PET-OMat-S (machine-learned potential) predicts that LiBeAs (P4/nmm) (+1.5% biaxial strain in the (100) plane) has an energy difference ΔE with respect to the unstrained lattice of 2.959 meV per atom and an average in-plane stress (σxx + σyy)/2 (tensile > 0) of 2.085 GPa.